Computed values

Task: estimate the PBEsol ΔSCF on r²SCAN+rVV10 geometries result for an O atom (bonded to C, and to Al of the surface) of intact adsorbed RuCpEt(CO)2 on amorphous Al2O3 with 7.2 OH per nm² (coverage 0.90 per nm²) (remark: its lab check passed, but had no case like this; one small patch, and a learned potential made the glass; the surface is metastable, as it has a lower form).
Answer: core-level O 1s binding energy (from the vacuum level of the adsorbate-free surface, calibrated to one measured line) 538.85 eV and core-level O 1s binding-energy shift (relative to the substrate's own line) 2.81 eV

Task: estimate the r²SCAN ΔSCF on r²SCAN+rVV10 geometries result for an O atom (in OH; bonded to H, and to 2 Hf of the surface) of reacted H2O (split into OH (on Hf) and H (on O)) on bare monoclinic HfO2(001) (coverage 0.95 per nm²) (remark: its lab check passed, but had no case like this; the surface is metastable, as it has a lower form; other products may be lower).
Answer: core-level O 1s binding energy (from the vacuum level of the adsorbate-free surface, calibrated to one measured line) 537.33 eV, core-level O 1s binding-energy shift (relative to the substrate's own line) 1.29 eV, initial-state part of the O 1s shift (relative to the substrate's own line) 0.17 eV and final-state (screening) part of the O 1s shift (relative to the substrate's own line) 1.12 eV

Q: What does HSE06 ΔSCF on r²SCAN+rVV10 geometries give for a surface O atom (bonded to Si, and to Hf of the adsorbate; 0.1 Å above the adsorbate-free surface's top heavy atom) beside the adsorbed product of the step O-Hf(MeCp)2(OMe)* + NH3 → O-Hf(MeCp)2(NH2)* + MeOH (earlier: Hf(MeCp)2Me(OMe) binds at O-H and loses Me as CH4) on hydroxylated α-cristobalite SiO₂(101) (single silanols, 4.9 OH/nm²) (coverage 0.61 × 10¹⁴ cm⁻²) (remark: its lab check passed, but had no case like this; the product may have lower forms)?
A: The core-level O 1s binding energy (from the vacuum level of the adsorbate-free surface, calibrated to one measured line) is 536.24 eV and the core-level O 1s binding-energy shift (relative to the substrate's own line) is -1.71 eV.

Task: estimate the r²SCAN ΔSCF on r²SCAN+rVV10 geometries result for an O atom (in CH3O2S; bonded to S, and to Ru of the surface; one of 2 alike) of reacted MeSO3H (split into CH3O2S (on Ru) and OH (on Ru)) on adsorbate-free Ru(0001) (coverage 0.99 × 10¹⁴ cm⁻²) (remark: its lab check passed, but had no case like this; other products may be lower).
Answer: core-level O 1s binding energy (from the Fermi level, calibrated to one measured line) 530.92 eV

Task: estimate the PBEsol ΔSCF on r²SCAN+rVV10 geometries result for an O atom (in C3H9HfO3; bonded to C and Hf; one of 3 alike) of the adsorbed product of the step N-H* + Hf(OMe)4 → N-Hf(OMe)3* + MeOH on β-Si3N4(0001) with 6.0 NH2 and 6.0 NH per nm² (coverage 0.67 per nm²) (remark: its lab check passed, but had no case like this; the product may have lower forms).
Answer: core-level O 1s binding energy (from the vacuum level of the adsorbate-free surface, calibrated to one measured line) 534.59 eV

Task: estimate the PBEsol ΔSCF on r²SCAN+rVV10 geometries result for a surface O atom (bonded to Zr, and to Si of the adsorbate; accepting an H bond from O; 0.4 Å above the adsorbate-free surface's top heavy atom) beside the adsorbed product of the step O-H* + SiCl4 → O-SiCl3* + HCl on hydroxylated (1̄11) face of monoclinic-phase ZrO₂ bearing 4.5 bridging OH groups per square nanometer (coverage 0.75 × 10¹⁴ cm⁻²) (remark: its lab check passed, but had no case like this; the product may have lower forms).
Answer: core-level O 1s binding energy (from the vacuum level of the adsorbate-free surface, calibrated to one measured line) 535.66 eV and core-level O 1s binding-energy shift (relative to the substrate's own line) 0.83 eV

Q: What does r²SCAN ΔSCF on r²SCAN+rVV10 geometries give for a surface O atom (bonded to H and Ga, and to Mg of the adsorbate; accepting an H bond from O; 0.8 Å below the adsorbate-free surface's top heavy atom) beside the adsorbed product of the step O-Mg(C5H5)* + H2O → O-Mg(OH)* + CpH (earlier: MgCp2 binds at O-H and loses Cp as CpH) on am-InGaZnO₄ with a surface OH concentration of 6.9 per nm² (coverage 0.86 × 10¹⁴ cm⁻²) (remark: its lab check passed, but had no case like this; one small patch, and a learned potential made the glass; the surface is metastable, as it has a lower form; the product may have lower forms)?
A: The core-level O 1s binding energy (from the vacuum level of the adsorbate-free surface, calibrated to one measured line) is 537.50 eV, the core-level O 1s binding-energy shift (relative to the substrate's own line) is 2.95 eV, the initial-state part of the O 1s shift (relative to the substrate's own line) is 1.36 eV and the final-state (screening) part of the O 1s shift (relative to the substrate's own line) is 1.59 eV.

Q: What does r²SCAN ΔSCF give for an O atom (bonded to 1 Si at 1.66 Å and 2 Hf at 2.09 to 2.17 Å; bonded to the added Si; 3.9 Å into the amorphous HfO2 from the electrode's outer plane) at Si on Hf's site (3.1 Å into the amorphous HfO2 from the electrode's outer plane) in a stack of amorphous HfO2 between TiN(001) electrodes with 5.2 more O per nm² (remark: atoms' shifts narrowly missed their lab check; one small model of the interface; the stack has a lower, rebuilt form; the oxide's binding energies are probably too high)?
A: The core-level O 1s binding energy (from the Fermi level, calibrated to one measured line) is 530.37 eV.

Task: estimate the LAK ΔSCF on r²SCAN geometries result for an O atom (bonded to 3 Hf at 2.06 to 2.15 Å; 4.6 Å into the monoclinic HfO2(010) from the electrode's outer plane) in a stack of sandwich of m-phase HfO₂(010) between tungsten (110) slabs (oxygen content raised by 5.6 atoms per nm²) (remark: atoms' shifts narrowly missed their lab check; one small model of the interface; the oxide's binding energies are probably too high).
Answer: core-level O 1s binding energy (from the Fermi level, calibrated to one measured line) 530.79 eV